First-principles data

rSCAN gives tetragonal GdCoAgB₂ (I-4m2) (under 16 GPa) an average DOS within approximately ±0.2 eV of the Fermi level of 0.536 states/eV per atom, a spin polarization around the Fermi energy of 4.19 % and a maximum site-projected spin moment of 6.816 μB.
PBE+SOC gives θ-tantalum nitride (ε_biax = +1% in the (0001) plane) an average DOS within approximately ±0.2 eV of the Fermi level of 0.023 states/eV per atom.
LDA predicts that fcc Fe (Fm-3m) (remark: not the ground state) has an average DOS within approximately ±0.2 eV of the Fermi level of 1.573 states/eV per atom, a Fermi velocity averaged over the Fermi surface of 3.901 10⁵ m/s and a maximum site-projected spin moment of 0.000 μB. When it is measured, the ordered moment is 0.7 μB (fcc, for Fe, metastable fcc phase).
PBE predicts that tetragonal Y₂ScBN₄ (I4/mmm) (remark: doubtful) has an average DOS within approximately ±0.2 eV of the Fermi level of 0.133 states/eV per atom.
PBEsol predicts that ZrNbFe2 (Amm2) has an average DOS within approximately ±0.2 eV of the Fermi level of 1.251 states/eV per atom and a Fermi velocity averaged over the Fermi surface of 2.355 10⁵ m/s.
PBEsol predicts that rhombohedral KTiSe₂ (R3m) (ε_biax = -3% in the (0001) plane) has an average DOS within approximately ±0.2 eV of the Fermi level of 0.641 states/eV per atom, a Fermi velocity averaged over the Fermi surface of 2.992 10⁵ m/s, a maximum site-projected spin moment of 0.000 μB, a strain energy of 8.458 meV per atom and an average in-plane stress (tensile positive) of -1.984 GPa.
LDA predicts that orthorhombic Ti₂V₃Mo₃ (Pmm2) has an average DOS within approximately ±0.2 eV of the Fermi level of 1.232 states/eV per atom.
PBE predicts that hexagonal Co₅Cu₃ (P-6m2) has an average DOS within approximately ±0.2 eV of the Fermi level of 0.827 states/eV per atom, a spin polarization around the Fermi energy of -60.76 % and a maximum site-projected spin moment of 1.658 μB.
PBE gives hexagonal RuIr (P-6m2) an average DOS within approximately ±0.2 eV of the Fermi level of 0.913 states/eV per atom, a Fermi velocity averaged over the Fermi surface of 5.314 10⁵ m/s, an intraband plasma frequency ω_p (isotropic average) of 8.185 eV, an intraband plasma frequency ω_p (E ∥ ab) of 8.229 eV, a Drude plasma frequency for light polarized along c of 8.098 eV and an orientation-averaged ρλ product of 4.955 10⁻¹⁶ Ω m².
optB86b-vdW predicts that hexagonal ZrC (zirconium carbide) (P6₃/mmc) has an average DOS within approximately ±0.2 eV of the Fermi level of 0.101 states/eV per atom.
LDA gives trigonal CoNiGe (P3m1) an average DOS within approximately ±0.2 eV of the Fermi level of 0.785 states/eV per atom and a maximum site-projected spin moment of 0.000 μB.
PBEsol gives tetragonal Ru₂Co₂Zn₂SiGe (P-4m2) (+2.25% [100]/[001] shear strain) (remark: doubtful) an average DOS within approximately ±0.2 eV of the Fermi level of 0.391 states/eV per atom.
PBEsol gives hexagonal Mg₂Sc (P6₃/mmc) an average DOS within approximately ±0.2 eV of the Fermi level of 1.104 states/eV per atom.
PBE predicts that orthorhombic V₂SiGe (Pmmm) has an average DOS within approximately ±0.2 eV of the Fermi level of 0.704 states/eV per atom and a Fermi velocity averaged over the Fermi surface of 4.064 10⁵ m/s.
LDA (VWN) predicts that tetragonal IrPdGe (P4/nmm) has an average DOS within approximately ±0.2 eV of the Fermi level of 0.671 states/eV per atom.
LDA predicts that orthorhombic Fe₂PtNi (Pmmm) (ε_biax = +3% in the (010) plane) has an average DOS within approximately ±0.2 eV of the Fermi level of 0.748 states/eV per atom, a Fermi velocity averaged over the Fermi surface of 3.490 10⁵ m/s, a spin polarization around the Fermi energy of -55.44 % and a maximum site-projected spin moment of 2.692 μB.
PBEsol predicts that 4H hexagonal silver (P63/mmc symmetry prior to optimization) has an average DOS within approximately ±0.2 eV of the Fermi level of 0.272 states/eV per atom, a Fermi velocity averaged over the Fermi surface of 13.61 10⁵ m/s, an intraband plasma frequency ω_p (isotropic average) of 8.972 eV, an intraband plasma frequency ω_p (E ∥ ab) of 8.947 eV, a Drude plasma frequency for light polarized along c of 9.023 eV and an orientation-averaged ρλ product of 8.514 10⁻¹⁶ Ω m². Experiment gives Ag (Fm-3m) a plasma energy of 8.88 eV (Drude fit to reflectance) and a plasma energy of 9.01 eV.
PBEsol gives orthorhombic Ti₂V₂Si₃Ge (Pmm2) an average DOS within approximately ±0.2 eV of the Fermi level of 0.647 states/eV per atom.
PBEsol gives monoclinic Sn₃Te₂ (P2₁/m) an average DOS within approximately ±0.2 eV of the Fermi level of 0.349 states/eV per atom.
PBE predicts that kappa-Fe₃AlC (Pm-3m) has an average DOS within approximately ±0.2 eV of the Fermi level of 0.934 states/eV per atom, a spin polarization around the Fermi energy of -55.27 % and a maximum site-projected spin moment of 1.076 μB.
PBE predicts that cubic TiC (titanium carbide) (Fm-3m) (constrained to the HfC lattice) has an average DOS within approximately ±0.2 eV of the Fermi level of 0.176 states/eV per atom, a Fermi velocity averaged over the Fermi surface of 5.363 10⁵ m/s, an intraband plasma frequency ω_p (isotropic average) of 3.273 eV and an orientation-averaged ρλ product of 25.85 10⁻¹⁶ Ω m².
LAK predicts that trigonal PtBi₂ (platinum dibismuthide) (P-3m1) has an average DOS within approximately ±0.2 eV of the Fermi level of 0.544 states/eV per atom, a Fermi velocity averaged over the Fermi surface of 7.709 10⁵ m/s and a ΔE relative to P31m of -29.04 meV per atom.
PBE predicts that orthorhombic PdNiSi₂ (Pmn2₁) (-1.5% axial strain in the [010] direction) has an average DOS within approximately ±0.2 eV of the Fermi level of 0.265 states/eV per atom and a uniaxial tensile stress (negative in compression) of -2.837 GPa.
rev-vdW-DF2 predicts that trigonal Ge₂Ga₂Se₅ (P-3m1) (under 6 GPa) has an average DOS within approximately ±0.2 eV of the Fermi level of 0.189 states/eV per atom.